Calculated properties

Q: What does optB88-vdW give for Ba1 Cu1 [No. 194]?
A: The density of states N(E) averaged over approximately E_F ± 0.4 eV is 0.662 states/eV per atom.

Task: estimate the vdW-DF2 result for As6 Bi2 Sn3 [No. 160].
Answer: density of states N(E) averaged over approximately E_F ± 0.4 eV 0.318 states/eV per atom

Q: What does r2SCAN-L give for Hf2 Si2 Ta1 W1 [No. 115]?
A: The density of states N(E) averaged over approximately E_F ± 0.4 eV is 0.397 states/eV per atom.

Task: estimate the r2SCAN+SOC result for Al6 Cu3 Hf2 Sc1 [No. 12].
Answer: density of states N(E) averaged over approximately E_F ± 0.4 eV 0.374 states/eV per atom and mixing energy relative to HfCuAl2 and ScCuAl2 in the P4/mmm structure -3.042 meV atom⁻¹

Q: What does BEEF-vdW give for As3 Pd1 Zr2 [No. 115]?
A: The density of states N(E) averaged over approximately E_F ± 0.4 eV is 0.459 states/eV per atom.

Task: estimate the rVV10 result for S2 Se5 Sn4 Te1 [No. 156].
Answer: density of states N(E) averaged over approximately E_F ± 0.4 eV 0.244 states/eV per atom

Task: estimate the DFT (LDA) result for Hf1 Mo1 S8 Sn2 [No. 12].
Answer: density of states N(E) averaged over approximately E_F ± 0.4 eV 0.473 states/eV per atom

Q: What does AM05 give for Cd3 Co1 Ni2 Pt6 [No. 12]?
A: The density of states N(E) averaged over approximately E_F ± 0.4 eV is 0.912 states/eV per atom, the spin polarization around the Fermi energy is -42.16 % and the highest spin magnetic moment among all atomic sites is 1.934 μB.

Task: estimate the DFT-HSE06 result for Zr2VTa [R-3m] (remark: not the ground state).
Answer: density of states N(E) averaged over approximately E_F ± 0.4 eV 0.649 states/eV per atom, spin polarization around the Fermi energy -50.06 % and highest spin magnetic moment among all atomic sites 2.654 μB

Q: What does DFT-PBEsol give for Ruddlesden-Popper Sr3Fe2O6 [I4/mmm] (+3% shear strain between [001] and [110]) (remark: not the ground state)?
A: The density of states N(E) averaged over approximately E_F ± 0.4 eV is 0.417 states/eV per atom, the spin polarization around the Fermi energy is -63.94 %, the highest spin magnetic moment among all atomic sites is 3.235 μB, the strain energy E_s is 2.195 meV atom⁻¹ and the shear stress σ_s is 1.774 GPa.

Task: estimate the DFT-r2SCAN result for Al1 C2 Ti2 V1 [No. 186].
Answer: density of states N(E) averaged over approximately E_F ± 0.4 eV 0.388 states/eV per atom

Q: What does HSE12s give for Pt1 Ru1 Sc1 Zr1 [No. 119]?
A: The density of states N(E) averaged over approximately E_F ± 0.4 eV is 0.525 states/eV per atom.

Task: estimate the MGGAC result for Au3 Cu3 Hf3 Ti2 Zr1 [No. 35] (-1.2% uniaxial deformation along [001]).
Answer: density of states N(E) averaged over approximately E_F ± 0.4 eV 0.495 states/eV per atom

Task: estimate the DFT-HSE06 result for Ag4 Co1 Fe1 Pd6 [No. 139] (remark: not the ground state).
Answer: density of states N(E) averaged over approximately E_F ± 0.4 eV 0.328 states/eV per atom, spin polarization around the Fermi energy -29.39 %, highest spin magnetic moment among all atomic sites 3.786 μB and mixing energy relative to Pd3FeAg2 and Pd3CoAg2 in the P4/mmm structure -34.23 meV atom⁻¹

Task: estimate the SOGGA result for Mg5 Pd3 Zn3 Zr1 [No. 44].
Answer: density of states N(E) averaged over approximately E_F ± 0.4 eV 0.430 states/eV per atom

Task: estimate the DFT-HSE06 result for Ga1 In5 Ir4 Pd2 [No. 139].
Answer: density of states N(E) averaged over approximately E_F ± 0.4 eV 0.193 states/eV per atom and mixing energy relative to Ir2PdGa3 and Ir2PdIn3 in the P4/mmm structure 5.922 meV atom⁻¹

Task: estimate the HLE17 result for Ge8 Pb3 Sn1 [No. 25] (at 1.5 GPa).
Answer: density of states N(E) averaged over approximately E_F ± 0.4 eV 0.137 states/eV per atom

Task: estimate the DFT-PBEsol result for C1 Ge2 Mo2 Sr1 [No. 123].
Answer: density of states N(E) averaged over approximately E_F ± 0.4 eV 0.489 states/eV per atom and max. Γ phonon freq. (computed cell) 713.7 1/cm

Q: What does DFT-PBEsol give for Al3 Fe4 In3 Mn2 [No. 139]?
A: The density of states N(E) averaged over approximately E_F ± 0.4 eV is 1.033 states/eV per atom, the spin polarization around the Fermi energy is -59.20 %, the G_H is 31.33 GPa, the Young's modulus E in the Hill approximation is 85.02 GPa, the max. Γ phonon freq. (computed cell) is 304.7 1/cm and the highest spin magnetic moment among all atomic sites is 2.574 μB.

Task: estimate the BLYP result for Ge1 Pd1 Ti1 [No. 62].
Answer: density of states N(E) averaged over approximately E_F ± 0.4 eV 0.498 states/eV per atom

Q: What does PBEsol+SOC give for Cd1 Mg2 Nd1 [No. 225]?
A: The density of states N(E) averaged over approximately E_F ± 0.4 eV is 1.766 states/eV per atom, the highest spin magnetic moment among all atomic sites is 3.163 μB, the highest atom-resolved orbital moment m_L in absolute value is 2.621 μB and the mixing energy relative to Mg3Nd and Cd3Nd in the Fm-3m structure is -0.358 meV atom⁻¹.

Q: What does v2-sregTM give for Ca2 Cu1 O3 [No. 71]?
A: The density of states N(E) averaged over approximately E_F ± 0.4 eV is 0.138 states/eV per atom.

Q: What does DFT-PBEsol give for Al1 Hf2 Si2 [No. 12]?
A: The density of states N(E) averaged over approximately E_F ± 0.4 eV is 0.402 states/eV per atom.

Q: What does DFT-HSE06 give for C6 Hf1 Nb3 Si2 [No. 156] (with the lattice vectors of HfTi3Si2C6)?
A: The density of states N(E) averaged over approximately E_F ± 0.4 eV is 0.268 states/eV per atom.